Computed values

Formula, Symmetry, Functional, Result
RbK2HoV2O8, P-3m1, r2SCAN, dNN(V–O) 1.65 angstrom; dNN(Ho–O) 2.23 angstrom; dNN(K–O) 2.60 angstrom; dNN(Rb–O) 3.07 angstrom
tetragonal NaLi3SiO4, #88, r2SCAN, dNN(Si–O) 1.63 angstrom; dNN(Li–O) 1.84 angstrom; dNN(Na–O) 2.41 angstrom
monoclinic Li2MnScSe4, #10, r2SCAN, dNN(Mn–Se) 2.59 angstrom; dNN(Sc–Se) 2.68 angstrom; dNN(Li–Se) 2.71 angstrom
monoclinic Tl2PbCl8, #12, r2SCAN+rVV10, dNN(Tl–Cl) 2.38 angstrom; dNN(Pb–Cl) 2.86 angstrom
tetragonal WFe2Ir, #123, r2SCAN, dNN(Fe–Ir) 2.62 angstrom; dNN(W–Fe) 2.62 angstrom
monoclinic Eu2MgIrO6, #14, r2SCAN, dNN(Ir–O) 1.97 angstrom; dNN(Mg–O) 2.03 angstrom; dNN(Eu–O) 2.35 angstrom
monoclinic ScHf2ZrAs4, #10, r2SCAN, dNN(Hf–As) 2.70 angstrom; dNN(Sc–As) 2.72 angstrom; dNN(Zr–As) 2.73 angstrom
Sc4P3S, Pm-3m, r2SCAN, dNN(Sc–P) 2.64 angstrom; dNN(Sc–S) 2.64 angstrom
rhombohedral Sr3Mg2Al7, #166, r2SCAN, first-neighbor distance r(Al–Al) 2.87 angstrom; dNN(Mg–Al) 2.88 angstrom; dNN(Sr–Al) 3.34 angstrom; dNN(Sr–Mg) 3.39 angstrom
cubic ScZrW4, #216, r2SCAN, first-neighbor distance r(W–W) 2.69 angstrom; dNN(Sc–W) 3.16 angstrom; dNN(Zr–W) 3.16 angstrom
monoclinic ZnGe2F6, #15, r2SCAN, dNN(Ge–F) 1.86 angstrom; dNN(Zn–F) 1.99 angstrom
tetragonal Sc2Au2Zn, #127, r2SCAN, dNN(Sc–Au) 2.73 angstrom; dNN(Au–Zn) 2.89 angstrom
monoclinic Rb3HgNp3S8, #12, r2SCAN+rVV10, dNN(Hg–S) 2.47 angstrom; dNN(Np–S) 2.69 angstrom; dNN(Rb–S) 3.28 angstrom
monoclinic Sn(BF4)F, #9, r2SCAN+rVV10, dNN(B–F) 1.38 angstrom; dNN(Sn–F) 2.09 angstrom
triclinic C9H20Cl2N2O5Pt, #2, r2SCAN+rVV10, dNN(H–O) 0.97 angstrom; dNN(N–H) 1.04 angstrom; dNN(H–C) 1.08 angstrom; dNN(C–O) 1.21 angstrom; dNN(N–C) 1.48 angstrom; dNN(Pt–O) 1.99 angstrom
rhombohedral NaPdF6, #148, r2SCAN, dNN(Pd–F) 1.88 angstrom; dNN(Na–F) 2.29 angstrom